Simulation summary

Compound & Case & Method & Remark & Equilibrium charge state for any Fermi level position in the Si gap [e] \\
\hline
interstitial O near the interface of HfO2 on Si(001) & 0.6 Å into the Si from interface 1, the upper (001) face of Si against HfO2, bonded to 2 Si at charge 0, bonded to 1 Hf + 1 Si at charge -2 & DFT-r2SCAN & one site in one model; shallow levels aren't counted & 0.00 \\
interstitial oxygen near the interfaces of a HfO$_{2}$/SiO$_{2}$ bilayer dielectric on Si(110) & 7.1 Å into the Si from interface 1, the upper (110) face of Si against SiO2, bonded to 2 Si at charge 0 & DFT-r2SCAN & one site in one model; shallow levels aren't counted & 0.00 \\
nitrogen vacancy with added hydrogen near the interface between Si$_{3}$N$_{4}$ and (001) silicon & d$_{int}$ = 3.7 Å (in a-Si$_{3}$N$_{4}$, from interface #1) & DFT-HSE06 & one site in one model; shallow levels aren't counted & 0.00 \\
O dangling bond (backed by one Si) with added F near the interface of SiO2 on Si(001) (model 3) & d$_{int}$ = 5.4 Å (in a-SiO$_{2}$, from interface #1) & DFT-r2SCAN & one site in one model; shallow levels aren't counted; a lower structure may be missing; the passivant doesn't stay bonded at the defect; the defect moves or rebonds away from this site & -1 \\
O vacancy with added F near the interface of Hf$_{0.5}$Zr$_{0.5}$O$_{2}$/SiO$_{2}$ on Si(001) & 0.1 Å into the amorphous SiO2 from interface 2, the first interface of SiO2 with Hf0.5Zr0.5O2 & HISS & one site in one model; shallow levels aren't counted & 1 \\
interstitial O near the interface of Al2O3 on Si(001) & 7.7 Å into the Si from interface 2, the lower (001) face of Si against Al2O3, bonded to 2 Si at charge 0 & DFT-HSE06 & one site in one model; shallow levels aren't counted & 0.00 \\